With r2SCAN meta-GGA, we obtain for ordered Hf$_{0.5}$Ti$_{0.5}$O$_2$ (Pmmm, orthorhombic) (-2.4% axial strain in the [100] direction) a volume of 11.4 Å³/atom.